Calculated properties

Sc₄NS₃ (Cmmm) by HSE06 -> formation energy -1.99 eV per atom
SnZr₂Se₃S₃ (P1) by HSE06+D3(BJ) -> formation energy -1.25 eV per atom
LaHgHfBi3 (P21/m) by optB88-vdW -> formation energy -0.38 eV per atom
CaZn₂SeO₆ (R3) by GGA-PBEsol -> formation energy -1.49 eV per atom
Cd₂La₂Sb₂N (I4/mmm) by LDA -> formation energy -0.72 eV per atom
CdPbF₆ (R3̄) by SevenNet-l3i5 (machine-learned potential) -> formation energy -2.09 eV per atom
CuAu-I-type Ga₂AsSb by SCAN -> formation energy -0.23 eV per atom
HgPb₃S₂Se₂ (Pmm2) by GGA-PBEsol -> formation energy -0.41 eV per atom